Relaxed structures from a DFT study of interstitial Mn in GaAl7N8 (Cm)

They can include metastable forms and reference structures, such as a clean host or a free molecule. Learned potentials proposed many of the starting structures, and made any amorphous part.

A periodic cell (Al28Ga4MnN32, charge +3, atomic moments summing to 1.9 μB), relaxed in r2SCAN with forces of up to 0.19 eV/Å left:
65
Lattice="-5.0094 -6.2314 -5.3961 5.0094 -6.2314 5.3961 -5.0098 -6.2314 5.3975" pbc="T T T"
Al -4.856 -7.583 -2.594
N -4.464 -9.36 -1.951
Al -2.485 -9.36 -1.821
Al -2.462 -6.202 -1.794
Al -2.461 -3.127 -1.81
N -4.36 -6.12 -1.732
N -6.974 -9.36 0.011
Ga -5.045 -9.36 -0.009
N -1.924 -9.359 -0.025
Al -0.01 -9.359 0.008
N -1.939 -6.25 -0.006
N -1.823 -3.125 0.093
N -4.395 -10.954 0.861
Al -7.513 -10.918 0.917
Al -2.501 -10.905 0.882
N 0.617 -10.89 0.926
N -4.396 -7.764 0.86
Al -2.502 -7.812 0.881
N 0.617 -7.827 0.925
Al -2.576 -4.766 0.876
N 0.558 -4.602 0.954
N 0.56 -1.652 0.953
Mn -0.764 -3.124 1.768
Al -4.985 -10.935 2.637
Al -4.984 -7.783 2.636
N -1.827 -14.088 2.666
N -6.951 -14.016 2.7
Al -5.036 -14.037 2.721
N -6.873 -10.905 2.706
N -1.873 -10.929 2.674
Al 0.019 -10.871 2.699
N -1.874 -7.788 2.673
Al 0.018 -7.847 2.698
N -1.827 -4.629 2.667
Al 0.152 -4.904 2.804
N -4.347 -9.359 3.449
N -4.371 -12.476 3.548
Al -2.453 -9.358 3.528
N -4.371 -6.242 3.549
N -4.442 -15.591 3.604
Al -2.482 -12.458 3.592
N 0.657 -9.359 3.593
Al -2.482 -6.258 3.59
Al 2.547 -6.285 3.602
Al -2.574 -15.591 3.666
N 0.65 -6.367 3.664
Al -4.797 -9.357 5.17
Ga -5.021 -12.499 5.384
N -1.924 -12.474 5.392
Al -0.017 -12.448 5.423
N -2.001 -9.359 5.37
Ga -0.025 -9.36 5.4
Al -0.017 -6.27 5.423
N -1.923 -6.244 5.391
N 3.071 -6.235 5.39
Al -2.504 -14.034 6.313
Al -2.488 -10.916 6.297
N 0.582 -10.935 6.346
Al -2.487 -7.801 6.296
N 0.58 -7.783 6.346
Al 2.43 -7.718 6.271
N -1.863 -14.044 8.102
N -1.942 -10.935 8.096
Al -0.027 -10.913 8.117
Ga -0.01 -12.45 10.781

A periodic cell (Al28Ga4MnN32, charge +3, atomic moments summing to 3.7 μB), relaxed in r2SCAN with forces of up to 0.16 eV/Å left:
65
Lattice="-5.0094 -6.2314 -5.3961 5.0094 -6.2314 5.3961 -5.0098 -6.2314 5.3975" pbc="T T T"
Al -4.811 -7.583 -2.637
N -4.486 -9.358 -1.962
Al -2.484 -9.36 -1.826
Al -2.457 -6.203 -1.791
Al -2.457 -3.128 -1.81
N -4.354 -6.125 -1.74
N -6.975 -9.359 0.024
Ga -5.046 -9.359 -0.013
N -1.93 -9.359 -0.029
Al -0.019 -9.357 0.016
N -1.936 -6.256 -0.005
N -1.829 -3.125 0.115
Al -7.514 -10.92 0.922
N -4.392 -10.949 0.862
Al -2.5 -10.902 0.883
N 0.617 -10.885 0.923
N -4.393 -7.768 0.861
Al -2.501 -7.816 0.883
N 0.616 -7.827 0.924
Al -2.6 -4.793 0.879
N 0.598 -4.624 0.93
N 0.617 -1.611 0.92
Mn -0.897 -3.129 1.816
Al -4.983 -10.932 2.641
Al -4.984 -7.787 2.64
N -1.846 -14.058 2.677
N -6.951 -14.016 2.701
Al -5.041 -14.031 2.719
N -6.87 -10.905 2.711
N -1.871 -10.928 2.675
Al 0.022 -10.872 2.698
N -1.871 -7.794 2.675
Al 0.021 -7.845 2.699
N -1.854 -4.676 2.687
Al 0.183 -4.904 2.773
N -4.373 -12.477 3.544
N -4.347 -9.359 3.457
Al -2.451 -9.36 3.524
N -4.377 -6.243 3.543
N -4.459 -15.591 3.605
Al -2.485 -12.45 3.597
N 0.662 -9.359 3.592
Al -2.489 -6.273 3.598
Al 2.553 -6.284 3.604
Al -2.611 -15.598 3.704
N 0.657 -6.362 3.658
Al -4.729 -9.348 5.201
Ga -5.01 -12.492 5.381
N -1.915 -12.482 5.391
Al -0.018 -12.46 5.412
N -2 -9.359 5.366
Ga -0.029 -9.36 5.393
Al -0.017 -6.257 5.414
N -1.91 -6.235 5.39
N 3.074 -6.23 5.392
Al -2.506 -14.031 6.319
Al -2.474 -10.925 6.291
N 0.567 -10.939 6.338
Al -2.468 -7.787 6.289
N 0.566 -7.779 6.34
Al 2.409 -7.696 6.269
N -1.862 -14.045 8.107
N -1.943 -10.934 8.096
Al -0.032 -10.92 8.113
Ga 0.001 -12.451 10.776

A periodic cell (Al28Ga4MnN32, charge +1), relaxed in r2SCAN with forces of up to 0.30 eV/Å left:
65
Lattice="-5.0094 -6.2314 -5.3961 5.0094 -6.2314 5.3961 -5.0098 -6.2314 5.3975" pbc="T T T"
Al -4.914 -7.629 -2.595
N -4.415 -9.348 -1.872
Al -2.485 -9.348 -1.801
Al -2.46 -6.201 -1.789
Al -2.471 -3.116 -1.814
N -4.356 -6.141 -1.747
N -1.936 -12.463 0.004
Ga -0.001 -12.462 0.004
N -6.959 -9.348 0.014
Ga -5.018 -9.348 -0.001
N -1.899 -9.348 -0.003
N -1.936 -6.233 0.005
Ga -0.001 -6.233 0.004
N -1.86 -3.116 -0.035
Al -7.501 -10.912 0.908
N -4.382 -10.948 0.891
Al -2.488 -10.904 0.895
N 0.627 -10.878 0.925
Al -2.489 -7.792 0.896
N 0.627 -7.817 0.925
N -4.383 -7.748 0.891
Al -2.504 -4.691 0.9
N 0.584 -4.612 0.942
N 0.584 -1.621 0.942
Mn -0.787 -3.116 1.804
N -6.916 -14.011 2.711
Al -5.004 -14.025 2.718
N -1.858 -13.994 2.731
N -6.876 -10.902 2.693
Al -4.985 -10.92 2.66
N -1.871 -10.907 2.689
Al 0.022 -10.876 2.7
Al -4.985 -7.775 2.66
N -1.871 -7.788 2.689
Al 0.021 -7.819 2.7
N -1.858 -4.702 2.731
Al 0.095 -4.836 2.801
N -4.347 -9.348 3.484
N -4.409 -15.579 3.607
Al -2.518 -15.579 3.63
N -4.376 -12.458 3.561
Al -2.482 -12.447 3.603
Al -2.455 -9.348 3.561
N 0.643 -9.348 3.568
N 0.653 -6.324 3.65
Al 2.549 -6.263 3.607
N -4.376 -6.237 3.561
Al -2.482 -6.248 3.603
Al -4.902 -9.348 5.205
Al -4.996 -15.579 5.405
N -1.901 -12.448 5.408
Al 0.012 -12.431 5.426
N -1.962 -9.348 5.388
Ga 0.009 -9.348 5.401
Al 0.012 -6.265 5.426
N -1.901 -6.247 5.408
Al -2.492 -14.015 6.303
Al -2.499 -10.898 6.311
N 0.624 -10.92 6.346
Al -2.499 -7.798 6.311
N 0.625 -7.775 6.345
Al 2.505 -7.773 6.296
N -1.867 -14.025 8.089
N -1.907 -10.916 8.107
Al 0.006 -10.902 8.115

A periodic cell (Al28Ga4MnN32, charge +1, atomic moments summing to 1.9 μB), relaxed in r2SCAN with forces of up to 0.22 eV/Å left:
65
Lattice="-5.0094 -6.2314 -5.3961 5.0094 -6.2314 5.3961 -5.0098 -6.2314 5.3975" pbc="T T T"
Ga -5.004 -6.228 -5.39
Al -4.88 -7.694 -2.575
Al -2.491 -3.116 -1.856
N -4.327 -9.348 -1.779
Al -2.44 -9.348 -1.771
N -4.363 -6.162 -1.754
Al -2.462 -6.21 -1.797
N -1.908 -3.115 -0.097
Al -5.002 -12.489 0.025
N -1.932 -12.452 -0.003
N -6.949 -9.347 0.028
Ga -4.998 -9.348 0.031
N -1.874 -9.348 0.026
Al 0.02 -9.348 0.025
N -1.933 -6.243 -0.003
Ga 0.005 -6.236 0.006
N -4.378 -10.957 0.905
Al -7.495 -10.919 0.908
Al -2.485 -10.902 0.903
N 0.636 -10.882 0.927
Al -2.486 -7.793 0.903
N 0.636 -7.813 0.926
N -4.378 -7.739 0.905
Al -2.522 -4.707 0.862
N 0.578 -4.609 0.942
N 0.58 -1.622 0.941
Mn -0.901 -3.117 1.763
N -6.906 -14.015 2.708
Al -4.999 -14.021 2.716
N -1.876 -14.022 2.73
N -6.876 -10.912 2.686
Al -4.985 -10.925 2.666
N -1.87 -10.915 2.692
Al 0.019 -10.891 2.697
Al -4.985 -7.771 2.666
N -1.87 -7.781 2.692
Al 0.019 -7.804 2.696
N -1.876 -4.675 2.732
Al 0.129 -4.771 2.823
N -4.348 -9.348 3.485
N -4.423 -15.579 3.617
N -4.372 -12.46 3.564
Al -2.479 -12.454 3.6
Al -2.452 -9.348 3.557
N 0.626 -9.348 3.551
N 0.646 -6.302 3.642
Al 2.547 -6.254 3.599
N -4.372 -6.236 3.564
Al -2.479 -6.242 3.601
Al -2.542 -15.58 3.666
Al -4.9 -9.347 5.203
N -1.901 -12.447 5.404
Al 0.007 -12.438 5.421
N -1.967 -9.348 5.384
Ga 0.003 -9.348 5.389
N -1.9 -6.248 5.405
Al -2.486 -14.008 6.304
Al -2.498 -10.895 6.311
N 0.615 -10.922 6.335
Al -2.498 -7.8 6.311
N 0.615 -7.774 6.336
Al 2.487 -7.757 6.258
N -1.867 -14.015 8.082
N -1.897 -10.912 8.104
Al 0.01 -10.906 8.112

A periodic cell (Al28Ga4MnN32, charge +1, atomic moments summing to 3.7 μB), relaxed in r2SCAN with forces of up to 0.16 eV/Å left:
65
Lattice="-5.0094 -6.2314 -5.3961 5.0094 -6.2314 5.3961 -5.0098 -6.2314 5.3975" pbc="T T T"
Al -4.969 -7.79 -2.666
Al -2.345 -3.2 -1.86
Al -7.517 -9.357 -1.77
N -4.369 -9.348 -1.831
Al -2.482 -9.331 -1.799
N -4.406 -6.226 -1.793
Al -2.509 -6.24 -1.801
Al -5.054 -12.428 0.026
N -6.964 -9.359 0.02
Ga -5.015 -9.353 -0.003
N -1.899 -9.356 -0.002
Al -5.004 -6.247 0.003
N -1.955 -6.233 -0.006
N -1.888 -3.115 0.022
Al -7.523 -10.921 0.896
N -4.39 -10.935 0.915
Al -2.506 -10.907 0.896
N 0.609 -10.886 0.917
N -4.4 -7.769 0.909
Al -2.521 -7.798 0.877
N 0.613 -7.821 0.879
Al -2.494 -4.679 0.907
N 0.604 -4.638 0.913
N 0.604 -1.586 0.934
Al -0.081 -7.775 2.581
N -6.91 -14.014 2.707
N -6.869 -10.962 2.67
Al -4.971 -10.93 2.691
N -1.91 -10.911 2.696
Al -0.015 -10.936 2.682
Al -4.987 -7.784 2.686
N -1.938 -7.789 2.677
N -1.906 -4.664 2.705
Al -0.01 -4.637 2.685
Al -5.013 -14.021 2.755
N -1.848 -14.025 2.794
N 0.596 -9.385 3.51
N 0.604 -6.176 3.531
Al 2.599 -6.121 3.508
N -4.403 -15.585 3.613
N -4.367 -12.463 3.571
Al -2.482 -12.455 3.628
N -4.434 -9.351 3.588
Al -2.526 -9.35 3.573
N -4.392 -6.232 3.559
Al -2.499 -6.228 3.588
Mn 1.358 -7.857 4.49
Al -5.006 -15.593 5.394
Ga -5.018 -12.451 5.384
N -1.898 -12.45 5.417
Al -4.986 -9.341 5.4
N -2 -9.344 5.388
N 3.044 -6.253 5.383
Ga -5.007 -6.24 5.393
N -1.919 -6.241 5.39
Ga -0.105 -9.45 5.482
Al -2.504 -14.017 6.29
N 0.627 -10.969 6.33
Al -2.528 -10.906 6.294
Al -2.514 -7.78 6.313
N 0.628 -7.769 6.418
Al 2.612 -7.802 6.454
N -1.881 -14.001 8.078
Al 0.04 -10.895 8.105
N -1.852 -10.841 8.057

A periodic cell (Al28Ga4MnN32, charge -1, atomic moments summing to 1.8 μB), relaxed in r2SCAN with forces of up to 0.27 eV/Å left:
65
Lattice="-5.0094 -6.2314 -5.3961 5.0094 -6.2314 5.3961 -5.0098 -6.2314 5.3975" pbc="T T T"
Al -4.964 -7.796 -2.69
Al -2.469 -9.353 -1.805
N -4.359 -9.342 -1.843
N -4.398 -6.239 -1.811
Al -2.498 -6.228 -1.812
Al -2.405 -3.141 -1.844
N -6.951 -12.447 0.01
Al -5.066 -12.406 0.049
N -1.879 -12.432 -0.011
N -6.971 -9.348 -0.001
Ga -5.018 -9.334 -0.02
N -1.889 -9.345 -0.005
Al -5.008 -6.266 -0.012
N -1.971 -6.228 -0.007
Ga -0.026 -6.214 0.021
N -1.857 -3.133 0.022
Al -7.522 -10.897 0.913
N -4.391 -10.874 0.908
Al -2.502 -10.908 0.886
N 0.624 -10.895 0.873
N -4.387 -7.771 0.891
Al -2.513 -7.795 0.875
N 0.599 -7.803 0.897
Al -2.517 -4.66 0.9
N 0.588 -4.647 0.942
N 0.627 -1.59 0.922
N -4.231 -13.679 1.155
Al 0.011 -10.937 2.639
N -6.891 -14.021 2.702
N -6.851 -10.942 2.68
Al -4.969 -10.918 2.692
N -1.9 -10.915 2.689
Al -4.972 -7.786 2.67
N -1.945 -7.799 2.671
Al -0.062 -7.805 2.662
N -1.907 -4.665 2.705
Al -0.003 -4.655 2.706
Al -4.98 -13.974 2.753
N -1.829 -14.028 2.76
N 0.727 -9.422 3.287
N -4.359 -6.244 3.543
N -4.41 -15.579 3.599
Al -2.509 -15.576 3.597
Al -2.486 -12.466 3.606
N -4.37 -12.425 3.631
Al -2.524 -9.361 3.576
N -4.42 -9.344 3.583
Al -2.479 -6.234 3.59
N 0.621 -6.162 3.556
Al 2.544 -6.225 3.582
Mn 1.02 -7.968 4.643
Al -4.996 -15.581 5.401
N -1.902 -12.475 5.404
Ga -0.185 -9.529 5.433
Al -4.971 -9.356 5.4
N -2.102 -9.419 5.408
Ga -4.967 -6.242 5.367
Al -2.516 -14.024 6.303
Al -2.552 -10.963 6.33
Al -2.488 -7.797 6.298
N 0.601 -11.03 6.35
Al 2.61 -7.748 6.372
N -1.838 -14.006 8.055
N -1.872 -10.903 8.093
Al 0.017 -10.919 8.111

A periodic cell (Al28Ga4MnN32, charge -1, atomic moments summing to 3.3 μB), relaxed in r2SCAN with forces of up to 0.21 eV/Å left:
65
Lattice="-5.0094 -6.2314 -5.3961 5.0094 -6.2314 5.3961 -5.0098 -6.2314 5.3975" pbc="T T T"
Al -4.954 -7.785 -2.681
N -4.356 -9.351 -1.848
Al -2.463 -9.351 -1.816
Al -7.503 -9.347 -1.8
N -4.401 -6.214 -1.811
Al -2.503 -6.215 -1.812
Al -2.371 -3.128 -1.84
N -6.941 -12.448 0.009
N -1.851 -12.421 -0.034
Al -5.058 -12.34 0.041
N -6.96 -9.348 -0.001
Ga -5.017 -9.314 -0.026
N -1.882 -9.341 -0.014
Al -5.006 -6.258 -0.018
N -1.958 -6.233 -0.02
N -1.814 -3.138 0.02
Al -7.522 -10.891 0.91
Al -2.489 -10.908 0.878
N 0.627 -10.875 0.891
N -4.383 -10.84 0.9
N -4.389 -7.768 0.885
Al -2.518 -7.79 0.86
N 0.615 -7.793 0.854
Al -2.489 -4.671 0.899
N 0.562 -4.693 0.944
N 0.606 -1.572 0.929
N -4.116 -13.57 1.088
Al -0.063 -7.781 2.577
N -6.918 -13.998 2.706
Al -4.986 -14.04 2.651
N -6.86 -10.931 2.675
Al -4.972 -10.915 2.68
N -1.89 -10.91 2.678
Al 0.017 -10.899 2.669
Al -4.971 -7.773 2.667
N -1.937 -7.795 2.659
N -1.886 -4.67 2.713
Al 0 -4.667 2.706
N -1.817 -14.031 2.759
N 0.738 -9.336 3.271
N -4.38 -15.583 3.612
N -4.379 -12.454 3.57
Al -2.492 -12.469 3.586
Al -2.526 -9.365 3.562
N -4.432 -9.342 3.556
N -4.355 -6.241 3.553
Al -2.483 -6.231 3.584
N 0.604 -6.227 3.582
Al 2.536 -6.245 3.593
Mn 0.858 -8.151 4.739
Al -4.988 -15.577 5.386
Ga -5.038 -12.459 5.354
N -1.904 -12.478 5.391
Al -4.911 -9.366 5.396
N -2.245 -9.436 5.388
Ga -4.949 -6.22 5.37
Ga -0.35 -9.516 5.922
Al -2.503 -14.024 6.292
Al -2.591 -10.991 6.325
Al -2.508 -7.802 6.301
Al 2.705 -7.735 6.347
N 0.661 -11.114 6.381
N -1.841 -13.999 8.059
N -1.904 -10.927 8.096
Al 0.01 -10.91 8.111

A periodic cell (Al28Ga4MnN32, charge -3, atomic moments summing to 2.1 μB), relaxed in r2SCAN with forces of up to 0.35 eV/Å left:
65
Lattice="-5.0094 -6.2314 -5.3961 5.0094 -6.2314 5.3961 -5.0098 -6.2314 5.3975" pbc="T T T"
Ga -4.965 -6.208 -5.343
Al -4.983 -7.802 -2.719
N -4.36 -9.342 -1.853
N -4.328 -6.322 -1.861
Al -2.464 -9.36 -1.815
Al -2.473 -6.227 -1.823
Al -2.394 -3.008 -1.773
N -6.964 -12.4 0.038
N -1.862 -12.397 0.017
Al -5.084 -12.339 0.013
N -6.988 -9.348 -0.002
Ga -5.035 -9.307 -0.03
N -1.897 -9.33 -0.011
Al 0.006 -9.346 0.029
N -1.94 -6.219 -0.022
N -1.732 -3.177 0.048
N 0.581 -7.754 0.821
Al -2.496 -10.888 0.887
N -4.395 -10.849 0.886
N -4.385 -7.768 0.858
Al -2.523 -7.768 0.855
Al -2.475 -4.664 0.928
N 0.609 -4.674 0.945
N 0.643 -1.574 0.933
Al -7.56 -10.861 0.971
N 0.593 -10.861 0.962
N -4.298 -13.681 1.075
Al -0.053 -7.698 2.568
N -6.86 -14.027 2.708
Al -4.971 -13.999 2.71
N -1.867 -14.029 2.698
N -6.855 -10.891 2.72
Al -4.974 -10.878 2.676
N -1.947 -10.895 2.664
N -1.945 -7.761 2.659
Al -4.931 -7.745 2.656
N -1.862 -4.654 2.739
Al 0.015 -4.642 2.697
Al -0.007 -10.865 2.864
N 0.832 -9.201 3.097
N -4.409 -15.576 3.619
Al -2.511 -15.566 3.588
Al -2.487 -12.458 3.578
N -4.376 -12.418 3.561
N -4.392 -9.321 3.553
Al -2.49 -9.347 3.603
N -4.349 -6.251 3.639
Al -2.484 -6.207 3.615
N 0.607 -6.158 3.553
Al 2.501 -6.333 3.653
Mn 0.702 -8.195 4.775
Ga -0.243 -10.078 5.234
Ga -5.024 -12.415 5.348
Al -0.015 -12.442 5.33
N -1.96 -12.535 5.394
Al -4.861 -9.352 5.396
N -2.207 -9.379 5.454
Al 2.573 -7.782 6.228
Al -2.532 -14.041 6.324
Al -2.532 -10.981 6.336
Al -2.464 -7.779 6.315
N 0.737 -11.213 6.556
N -1.766 -13.97 8.028
N -1.885 -10.942 8.129
Al 0.012 -10.947 8.175

A periodic cell (Al28Ga4MnN32, charge -3, atomic moments summing to 3.4 μB), relaxed in r2SCAN with forces of up to 0.38 eV/Å left:
65
Lattice="-5.0094 -6.2314 -5.3961 5.0094 -6.2314 5.3961 -5.0098 -6.2314 5.3975" pbc="T T T"
Al -4.967 -7.755 -2.64
Al -2.212 -3.118 -1.882
N -4.346 -9.326 -1.841
Al -2.46 -9.346 -1.822
N -4.359 -6.228 -1.796
Al -2.483 -6.223 -1.812
N -6.942 -12.442 0.008
N -1.875 -12.4 -0.027
N -6.977 -9.363 0.021
Ga -5.024 -9.31 -0.016
N -1.902 -9.32 -0.015
Al 0.001 -9.342 0.026
N -1.898 -6.233 -0.043
N -1.742 -3.089 0
N -4.402 -10.897 0.841
N -4.4 -7.73 0.843
Al -7.55 -10.901 0.93
Al -2.516 -10.893 0.853
N 0.579 -7.806 0.904
Al -2.522 -7.746 0.858
Al -2.367 -4.657 0.912
N 0.593 -10.848 0.96
N 0.551 -4.712 0.967
N 0.531 -1.473 0.992
N -4.129 -13.683 1.101
Al -4.96 -10.943 2.626
N -1.956 -10.905 2.641
Al -4.96 -7.715 2.626
N -6.89 -14.014 2.681
Al -4.977 -14.036 2.666
N -6.825 -10.971 2.656
N -1.928 -7.776 2.66
Al -0.016 -7.778 2.701
Al 0.034 -4.649 2.723
N -1.827 -14.022 2.79
Al -0.015 -10.84 2.85
N -1.829 -4.64 2.76
N 0.954 -9.303 3.201
N -4.51 -9.332 3.436
Al -2.588 -9.344 3.526
N -4.402 -15.571 3.623
Al -2.503 -15.573 3.615
N -4.376 -12.454 3.566
Al -2.499 -12.457 3.605
Al 2.525 -6.252 3.604
N -4.359 -6.217 3.59
Al -2.488 -6.207 3.583
N 0.636 -6.188 3.575
Mn 0.907 -8.433 4.899
Ga -4.976 -18.624 5.401
N -1.989 -12.55 5.407
Ga -4.997 -12.472 5.374
Al -0.03 -12.348 5.379
Ga -0.592 -9.953 5.415
Al -4.725 -9.32 5.383
N -2.716 -9.301 5.352
Al -0.026 -6.228 5.382
Al -2.547 -14.052 6.326
Al -2.557 -10.948 6.304
Al -2.56 -7.758 6.302
Al 2.751 -7.717 6.367
N 0.881 -11.187 6.501
N -1.806 -13.952 8.045
N -1.905 -10.922 8.12
Al 0.02 -10.882 8.062

A periodic cell (Al28Ga4MnN32, charge +5, atomic moments summing to 2 μB), relaxed in r2SCAN with forces of up to 0.24 eV/Å left:
65
Lattice="-5.0094 -6.2314 -5.3961 5.0094 -6.2314 5.3961 -5.0098 -6.2314 5.3975" pbc="T T T"
Al -5.081 -7.749 -2.671
N -4.311 -9.393 -1.966
N -4.385 -6.26 -1.836
Al -2.504 -6.22 -1.812
Al -2.337 -9.31 -1.596
Al -0.177 -3.088 -0.153
Al -4.903 -6.383 -0.076
N -6.88 -12.384 -0.031
Al -4.979 -12.437 0.009
Ga -0.024 -12.429 -0.007
N -6.948 -9.347 -0.015
Ga -0.031 -6.285 -0.017
N -1.985 -6.238 0.021
N -2.023 -3.122 -0.007
Ga -5.02 -9.384 0.065
N -1.845 -9.36 0.126
Al 0.045 -9.352 0.072
Al -7.503 -10.885 0.913
N -4.367 -10.943 0.921
N 0.626 -10.914 0.949
N -4.35 -7.819 0.917
Al -2.576 -4.686 0.898
Al -2.482 -10.921 0.966
Al -2.473 -7.811 0.981
N 0.622 -7.795 0.953
N 0.472 -4.561 0.989
N 0.695 -1.746 0.964
N -6.93 -14.064 2.7
Al -4.994 -14.023 2.73
N -1.926 -14.032 2.689
N -6.908 -10.916 2.697
Al -5.017 -10.919 2.69
Al -0.016 -10.924 2.72
Al -5.028 -7.802 2.679
Al -0.02 -7.801 2.722
N -2.02 -4.678 2.697
N -1.907 -10.916 2.76
N -1.915 -7.812 2.774
Al -0.174 -4.79 2.822
Al 2.489 -9.351 3.542
N -4.444 -15.566 3.646
Al -2.539 -15.558 3.609
N -4.409 -12.461 3.588
Al -2.508 -12.474 3.607
N -4.455 -9.355 3.575
Al -2.566 -9.375 3.611
N 0.593 -9.361 3.556
N -4.422 -6.258 3.58
Al -2.529 -6.258 3.611
N 0.577 -6.255 3.617
Al 2.463 -6.253 3.589
N -1.808 -12.577 5.342
Ga 0.087 -9.266 5.361
N 3.06 -6.243 5.4
N -2.048 -9.369 5.511
Al -1.626 -11.045 6.233
Al -2.494 -14.02 6.305
N 0.409 -10.969 6.315
Al 2.469 -7.777 6.312
N 0.57 -7.74 6.342
Al -2.341 -7.62 6.267
Mn -3.432 -9.579 7.074
N -1.906 -14.007 8.091
N -1.97 -10.836 8.069
Al 0.077 -10.893 8.199

A periodic cell (Al28Ga4MnN32, charge +5, atomic moments summing to 3.6 μB), relaxed in r2SCAN with forces of up to 0.12 eV/Å left:
65
Lattice="-5.0094 -6.2314 -5.3961 5.0094 -6.2314 5.3961 -5.0098 -6.2314 5.3975" pbc="T T T"
Al -5.083 -7.746 -2.669
N -4.322 -9.379 -1.939
N -4.394 -6.247 -1.829
Al -2.506 -6.218 -1.8
Al -2.354 -9.307 -1.57
Al -4.908 -6.369 -0.067
Al -0.184 -3.104 -0.102
N -1.966 -12.455 0.008
N -6.886 -12.36 -0.033
Al -4.986 -12.421 0.005
Ga -0.026 -12.447 0.007
Ga -5.019 -9.369 0.04
N -6.962 -9.337 -0.009
N -1.99 -6.227 0.029
Ga -0.003 -6.233 0.015
N -2.042 -3.106 -0.002
N -1.851 -9.348 0.146
Al 0.045 -9.338 0.076
Al -7.51 -10.872 0.913
N -4.383 -10.924 0.929
N -4.36 -7.81 0.928
Al -2.586 -4.67 0.903
Al -2.488 -10.911 0.975
N 0.609 -10.905 0.952
Al -2.471 -7.792 0.989
N 0.609 -7.784 0.959
N 0.463 -4.544 0.988
N 0.681 -1.715 0.961
N -6.958 -14.07 2.695
Al -5.012 -14.014 2.735
N -1.934 -14.027 2.688
N -6.927 -10.904 2.703
Al -5.019 -10.908 2.701
Al -0.017 -10.915 2.725
Al -5.031 -7.795 2.693
Al -0.023 -7.784 2.726
N -2.036 -4.663 2.701
N -1.925 -10.906 2.773
N -1.931 -7.798 2.788
Al -0.18 -4.758 2.78
Al -2.551 -15.553 3.607
N -4.424 -12.454 3.591
Al -2.516 -12.479 3.608
Al -2.576 -9.362 3.63
N -4.475 -9.347 3.597
N 0.576 -9.348 3.56
Al 2.483 -9.335 3.564
N -4.437 -6.249 3.588
Al -2.541 -6.229 3.611
N 0.561 -6.231 3.612
Al 2.451 -6.232 3.592
N -4.459 -15.554 3.652
N -1.813 -12.58 5.34
Ga 0.076 -9.257 5.374
N -2.043 -9.351 5.517
Al -1.657 -11.048 6.23
Al -2.501 -14.015 6.306
N 0.393 -10.962 6.318
Al 2.455 -7.769 6.311
N 0.554 -7.721 6.347
Al -2.364 -7.592 6.256
Mn -3.377 -9.549 7.094
N -1.924 -13.994 8.096
N -1.973 -10.823 8.076
Al 0.06 -10.883 8.201

A periodic cell (Al28Ga4MnN32, charge -2, atomic moments summing to 1.1 μB), relaxed in r2SCAN with forces of up to 0.22 eV/Å left:
65
Lattice="-5.0094 -6.2314 -5.3961 5.0094 -6.2314 5.3961 -5.0098 -6.2314 5.3975" pbc="T T T"
Al -4.965 -7.797 -2.719
N -4.354 -9.333 -1.859
Al -2.462 -9.377 -1.821
N -4.395 -6.249 -1.826
Al -2.493 -6.21 -1.82
N -6.972 -12.415 0.026
N -1.837 -12.41 -0.009
N -6.976 -9.352 -0.04
Ga -5.024 -9.313 -0.043
N -1.879 -9.347 -0.019
Al -5.006 -6.3 -0.034
N -1.952 -6.242 -0.015
Ga -0.016 -6.222 0.027
N -1.794 -3.172 0.048
Al -5.094 -12.297 0.059
Al -7.53 -10.865 0.938
Al -2.504 -10.911 0.876
N 0.624 -10.874 0.894
N -4.396 -10.808 0.927
N -4.354 -7.78 0.866
Al -2.494 -7.802 0.866
N 0.616 -7.817 0.917
Al -2.501 -4.678 0.894
N 0.604 -4.665 0.949
N 0.662 -1.591 0.913
N -4.218 -13.53 1.172
Al -4.931 -7.793 2.649
N -6.888 -14.022 2.699
Al -4.981 -13.965 2.726
N -1.837 -14.033 2.72
N -6.893 -10.873 2.717
Al -5 -10.885 2.71
N -1.91 -10.927 2.67
Al -0.007 -10.937 2.656
N -1.932 -7.8 2.669
Al -0.04 -7.799 2.69
N -1.907 -4.666 2.694
Al -0.006 -4.648 2.705
N 0.616 -9.432 3.409
N -4.336 -6.253 3.55
N -4.418 -15.583 3.58
Al -2.516 -15.577 3.562
Al -2.504 -12.474 3.569
N -4.388 -12.415 3.637
Al -2.504 -9.374 3.568
N -4.391 -9.336 3.585
Al 2.521 -9.219 3.634
Al 2.495 -6.382 3.613
Al -2.462 -6.23 3.593
N 0.568 -6.137 3.58
Mn 0.869 -7.912 4.766
Al -4.993 -15.581 5.394
N -1.899 -12.487 5.365
N -2.109 -9.455 5.398
Al -4.932 -9.365 5.399
Ga -4.943 -6.237 5.373
Ga -0.172 -9.639 5.464
Al -2.493 -14.031 6.269
Al -2.545 -10.995 6.337
Al -2.445 -7.811 6.283
Al 2.603 -7.755 6.293
N 0.622 -11.122 6.366
N -1.762 -14.024 7.96
N -1.892 -10.964 8.111
Al -0.001 -10.951 8.115
